DFT results

| Compound | Symmetry | Functional | Remark | Result |
|---|---|---|---|---|
| Tc3NiP4 | Pm | r2SCAN | - | ρλ along the worst axis 63.3 ×10⁻¹⁶ Ω m² |
| Hf4Mo2Ga3C3 | C2/c | r2SCAN | - | mean atoms-in-molecules (AIM) charge on Hf 1.69 e; mean atoms-in-molecules (AIM) charge on Mo 0.75 e; mean atoms-in-molecules (AIM) charge on Ga -0.82 e; mean atoms-in-molecules (AIM) charge on C -1.93 e |
| Sc2Mn3 | Cmce | r2SCAN | - | scandium 3d occupation number per atom 1.9; band center ε_3d − E_F of occupied Sc states -1.42 eV; manganese 3d occupation number per atom 5.7; band center ε_3d − E_F of occupied Mn states -2.97 eV |
| TlTc(SO4)2 | R-3 | r2SCAN | - | Tc local moment 1.23 Bohr magnetons |
| SrNF | C2/m | r2SCAN | - | stiffness coefficient c44 35.9 GPa; stiffness coefficient c55 48.2 GPa; stiffness coefficient c66 31.1 GPa; stiffness coefficient c15 -17.2 GPa; stiffness coefficient c25 2.5 GPa; stiffness coefficient c35 -4.1 GPa |
| Tb2Mg3Ni2 | Cmmm | r2SCAN | - | unscreened plasma energy of the conduction electrons 4.33 eV; lowest of the three principal unscreened plasma energies 3.70 eV; energy of the lowest-lying plasmon 12.13 eV; −ε_1/ε_2 at 633 nm 0.58; solar absorptance of an opaque sample 33 %; luminous transmittance T_lum for a 10 nm thin film 25 % |
| C6H7BrClN | P-1 | r2SCAN+rVV10 | - | mean atoms-in-molecules (AIM) charge on C 0.06 e; mean atoms-in-molecules (AIM) charge on H 0.26 e; mean atoms-in-molecules (AIM) charge on N -1.18 e; mean atoms-in-molecules (AIM) charge on Br -0.74 e; mean atoms-in-molecules (AIM) charge on Cl -0.25 e |
| ScMn5Al7 | Imm2 | r2SCAN | metallic, and in good metals electrons carry most of the heat | Pugh ratio (K/G) 1.24; longitudinal sound velocity 6.55 km/s; v_t 4.08 km/s; average speed of sound 4.50 km/s; Debye temperature T_D 541 K; minimum lattice thermal conductivity 1.3 W/mK |